Simulation summary

Calculations on an O vacancy near the interface of amorphous HfO2 on monolayer MoS2 (3.0 Å into the amorphous HfO2 from interface 2, at a site bonded to 4 Hf) with r²SCAN+rVV10 (remark: one site in one model; one charge is only metastable; a lower electronic state wasn't relaxed; the same calculation in HSE06 missed its lab check) yield a (+1/0) charge transition level above the VBM of monolayer MoS2 of 2.32 eV.

With HISS, we obtain for the hydrogen interstitial (H_i) in the vicinity of the monolayer MoS2/a-Al2O3 interface (within amorphous Al2O3, 5.7 Å off interface 2, attached to 1 O in charge state q = +1, to 2 Al in charge state q = -1) (remark: one site in one model; one charge is only metastable; its depth differs with its charge; the same calculation in HSE06 missed its lab check) a (+1/0) charge transition level above the VBM of monolayer MoS2 of 4.83 eV and a (+1/-1) charge transition level above the VBM of monolayer MoS2 of 2.64 eV.